Compound  Case  Functional  Remark  Result
dried amorphous SiO2, with strained, exposed Si and 1.4 free OH per nm²  Mo atom (in C6H18MoN3; bonded to 3 N, and to 3 O of the surface) of reacted Mo(NMe2)4 (split into C6H18MoN3 (on O) and C2H6N (on Si)), coverage 0.69 per nm²  r²SCAN ΔSCF on r²SCAN+rVV10 geometries  not checked against measurements; one small patch, and a learned potential made the glass; the surface is metastable, as it has a lower form; other products may be lower; less sure for a transition metal in a compound  core-level Mo 3d5/2 binding-energy shift (relative to Mo bonded to 4 N in gaseous Mo(NMe2)4) 0.68 eV; initial-state part of the Mo 3d5/2 shift (relative to Mo bonded to 4 N in gaseous Mo(NMe2)4) 1.53 eV; final-state (screening) part of the Mo 3d5/2 shift (relative to Mo bonded to 4 N in gaseous Mo(NMe2)4) -0.85 eV
clean (110) surface of molybdenum  Mo atom (in ClMo; bonded to Cl, and to 4 Mo of the surface) of reacted MoCl5 (split into ClMo (on Mo) and 4 × Cl (on Mo)), at a coverage of 0.89/nm²  PBEsol ΔSCF on r²SCAN+rVV10 geometries  not checked against measurements; other products may be lower; less sure for a transition metal in a compound  core-level Mo 3d5/2 binding-energy shift (relative to Mo bonded to 6 C in gaseous hexacarbonylmolybdenum, after adding the adsorbate-free surface's work function) -2.70 eV
Si(110), with one H on each top Si atom  Mo atom (in Cl2HMoO2; bonded to 2 O, H and 2 Cl) of reacted MoO2Cl2 (turned into Cl2HMoO2 (with H from the slab, on Si)), coverage 0.80 per nm²  PBEsol ΔSCF on r²SCAN+rVV10 geometries  not checked against measurements; other products may be lower; less sure, as electrons probably drifted into a level that the hole pulls down; less sure for a transition metal in a compound  core-level Mo 3d5/2 binding-energy shift (relative to Mo bonded to 2 O and 2 Cl in gaseous MoO2Cl2) -3.80 eV
hydroxylated monoclinic HfO2 (-111) facet with 2.3 terminal OH and 2.3 μ-OH groups per nm²  Mo atom (bonded to 6 C) of intact adsorbed Mo(CO)6, at a coverage of 0.76/nm²  PBEsol ΔSCF on r²SCAN+rVV10 geometries  not checked against measurements; a bond of the surface opens; less sure for a transition metal in a compound  core-level Mo 3d5/2 binding-energy shift (relative to Mo bonded to 6 C in gaseous hexacarbonylmolybdenum) -1.66 eV
0.25 ML O(hcp)/Ru(0001)-(2×2)  Mo atom (in ClMoO2; bonded to 2 O and Cl, and to O of the surface) of the adsorbed product of the step MoO2Cl2 → MoO2Cl* + Cl*, at a coverage of 0.99/nm²  RPBE ΔSCF on r²SCAN+rVV10 geometries  not checked against measurements; the product may have lower forms; less sure for a transition metal in a compound  core-level Mo 3d5/2 binding-energy shift (relative to Mo bonded to 2 O and 2 Cl in gaseous MoO2Cl2, after adding the adsorbate-free surface's work function) -4.33 eV